Computed values

formula  symmetry  method  cell volume per atom [A^3/atom]
tetragonal Mg6ZnGa  I4/mmm  GGA-PBEsol  20.2